Computed values

r²SCAN+rVV10 gives tris(acetylacetonato)ruthenium adsorbed on a full inhibitor layer of acetic acid (bound by AcOH → C2H3O2* + ½ H2; 7.6 per nm²), less one molecule per cell, on bare Ru(0001) surface (in-plane cell area 1.57 nm²) a shortest H–Ru distance between the molecule and the surface (H in the molecule, Ru in the surface) of 2.71 Å, a z-position of the precursor Ru relative to the top heavy atom of the undisturbed layer of 3.2 Å and a net Bader charge of the adsorbed molecule of -0.15 e.

r²SCAN+rVV10 gives Mo(CO)6 adsorbed on a full inhibitor layer of trimethoxy(phenyl)silane (bound by SiPh(OMe)3 → SiC9H13O3* + ½ H2; 1.3 per nm²) on bare W(110) surface (in-plane cell area 1.48 nm²) a shortest O–W distance between the molecule and the surface (O in the molecule, W in the surface) of 2.21 Å, a z-position of the precursor Mo relative to the top heavy atom of the undisturbed layer of 0.1 Å and a net Bader charge of the adsorbed molecule of -0.33 e.

HSE06-D3(BJ)//r²SCAN+rVV10 gives the reaction RuCp2 → Ru(C5H5)* + C5H5* (RuCp2 = bis(cyclopentadienyl)ruthenium) on HfO2 (amorphous, bare surface) (in-plane cell area 1.19 nm²) (remark: not checked against measurements; one patch of a glass that a learned potential made) a reaction energy before product desorption, relative to the separated reactants of -1.05 eV.

r²SCAN+rVV10 gives the reaction MoOCl4 → MoOCl3* + Cl* (opening one of the surface's Si-O bonds) on α-cristobalite SiO2(101) at a coverage of 4.9 Cl nm⁻² (in-plane cell area 1.63 nm²) a d_TS(Mo–O) of the bond formed in the reaction of 2.81 Å, a d_TS(Cl–Si) of the bond formed in the reaction of 2.18 Å, a d_TS(Mo–Cl) of the bond cleaved in the reaction of 3.76 Å, a d_TS(O–Si) of the bond cleaved in the reaction of 1.81 Å and a lower bound on the saddle-point imaginary frequency of 70 cm⁻¹.

transition-state theory on rev-vdW-DF2//r²SCAN+rVV10 predicts that the reaction [C7H8N]* + MoCl5 → Cl* + [C7H8N]MoCl4 at a full inhibitor layer of p-toluidine (bound by toluidine → C7H8N* + ½ H2; 5.6 per nm²) on pristine TiN(100) (1.78 nm² periodic slab, gas held at 10 Pa) (remark: not checked against measurements; from a constrained structure, not a true saddle; the adsorbed precursor is ionized, so this holds only at about one per cell; with estimated vibrations) has a log10 k_fwd (k_fwd in s⁻¹, adsorbed reactant) at 400 °C of -49.0.

transition-state theory on r²SCAN+rVV10 predicts that MoCl5 adsorbed on a full inhibitor layer of benzoic acid (bound by PhCOOH + OH* → C7H5O2* + H2O; 4.5 per nm²) on non-crystalline Al2O3 with 7.2 surface OH groups per square nanometer (in-plane cell area 1.11 nm²) (remark: not checked against measurements; one patch of a glass that a learned potential made; the slab has a lower form; with estimated vibrations) has a 250 °C rate constant for desorption as the intact molecule, as log10(k/s⁻¹) of 12.7.

rev-vdW-DF2//r²SCAN+rVV10 predicts that the reaction [C6H6N]* + Si2Cl6 → Cl* + [C6H6N]Si(SiCl3)Cl2 at a full inhibitor layer of aniline (bound by aniline → C6H6N* + ½ H2; 5.4 per nm²), less one molecule per cell, on bare Cu(111) (1.48 nm² cell) (remark: not checked against measurements) has a reaction energy before product desorption, relative to the separated reactants of -1.36 eV.

transition-state theory on rev-vdW-DF2//r²SCAN+rVV10 gives diethylzinc adsorbed on a full inhibitor layer of butanethiol (bound by BuSH → C4H9S* + ½ H2; 5.9 per nm²), less one molecule per cell, on bare Mo(110) surface (1.54 nm² periodic slab, gas held at 10 Pa) (remark: not checked against measurements; with estimated vibrations) a log10 of the equilibrium fractional coverage by the intact molecule at 250 °C, ignoring reactions of -10.4.

transition-state theory on rev-vdW-DF2//r²SCAN+rVV10 gives the reaction O-H* + HfCp(NMe2)3 → O-Hf(C5H5)(NMe2)2* + HNMe2 (HfCp(NMe2)3 = (cyclopentadienyl)tris(dimethylamido)hafnium) on hydroxylated wurtzite ZnO(0001), with 5.6 bridging OH per nm² (1.08 nm² cell, gas at 10 Pa) (remark: this method missed its lab check on sticking probabilities; a lower path may exist; a lower, reacted state exists; includes a rearrangement of the surface; other bonds change too; the adsorbed molecule has a nearly broken bond; the polar slab has an unscreened field) an Arrhenius activation energy referenced to the adsorbed state at 250 °C of 0.03 eV and a log10 k_fwd (k_fwd in s⁻¹, adsorbed reactant) at 250 °C of 12.2.

r²SCAN+rVV10 gives H2 adsorbed on a full inhibitor layer of bis(dimethylamino)dimethylsilane (bound by SiMe2(NMe2)2 + H* → SiC4H12N* + C2H7N; 2.0 per nm²) on amorphous MoO3 with 4.1 OH per nm² (a model of molybdenum's native oxide) (1.46 nm² cell) (remark: one patch of a glass that a learned potential made) a shortest H–Mo distance between the molecule and the surface (H in the molecule, Mo in the surface) of 3.43 Å and a net Bader charge of the adsorbed molecule of 0.00 e.

ωB97M-V//r²SCAN+rVV10 predicts that the reaction [C9H21NO3Si]H* + HfCl4 → [C9H21NO3Si]HfCl3* + HCl at a full inhibitor layer of (3-aminopropyl)triethoxysilane (bound by APTES → SiC9H22NO3* + H*; 1.7 per nm²) on amorphous Si3N4 with surface densities of 4.3 NH2 and 4.3 NH per nm² (in-plane cell area 1.16 nm²) (remark: not checked against measurements; from a constrained structure, not a true saddle; its edge-sharing tetrahedra may be unusually reactive; one patch of a glass that a learned potential made; the products lie above the transition state; the reference layer relaxed to a lower form; the slab has a lower form) has a transition-state energy relative to the separated reactants of -0.09 eV.

rev-vdW-DF2//r²SCAN+rVV10 gives the reaction MoCl5 → MoCl5* (in which the surface's O-H bond parts) on GaN(0001) with θ(OH) = 0.75 and θ(H2O) = 0.25 per top-layer Ga atom (in-plane cell area 1.05 nm²) (remark: r2SCAN+rVV10 missed its lab check on barriers; from a constrained structure, not a true saddle; the polar slab has an unscreened field; the slab has a lower form) a transition-state energy relative to the separated reactants of -0.38 eV.

HSE06-D3(BJ)//r²SCAN+rVV10 predicts that H2 adsorbed on amorphous Ta2O5 with 4.7 OH per nm² after the reaction O-H* + MoCp2H2 → O-MoH(C5H5)2* + H2 (in-plane cell area 1.27 nm²) (remark: not checked against measurements; one patch of a glass that a learned potential made; the precursor's own reaction is doubtful; the slab has a lower form) has an adsorption energy of the intact molecule, negative when bound of -0.11 eV.

r²SCAN+rVV10 gives 3-hexyne adsorbed on bare cubic-phase TaN(100) with a distortion (in-plane cell area 1.54 nm²) (remark: a structure isn't fully relaxed; the ideal slab's distortion is peculiar to this cell) an adsorption-induced change in cell dipole moment, positive with the positive end outward of 0.24 e Å, a ΔWF upon adsorption of -0.29 eV, an adsorption-energy ZPE correction of 0.01 eV and a harmonic adsorption entropy at 250 °C and 1 bar of -192 J/(mol K).

transition-state theory on optB88-vdW//r²SCAN+rVV10 predicts that H2 adsorbed on wurtzite CoO(0001) with 5.7 bridging OH per nm² (a model of cobalt's native oxide), carrying the product of O-H* + Mo(NtBu)2(NMe2)2 → O-Mo(NtBu)2(NMe2)* + HNMe2 (in-plane cell area 1.40 nm²) (remark: not checked against measurements; the reference surface relaxed to a lower form; this method nearly closes the oxide's gap) has an Arrhenius E_des for intact molecular desorption at 250 °C of 0.00 eV, a 150 °C rate constant for desorption as the intact molecule, as log10(k/s⁻¹) of 12.2, a 250 °C rate constant for desorption as the intact molecule, as log10(k/s⁻¹) of 12.3, a 350 °C rate constant for desorption as the intact molecule, as log10(k/s⁻¹) of 12.3 and a 450 °C rate constant for desorption as the intact molecule, as log10(k/s⁻¹) of 12.2.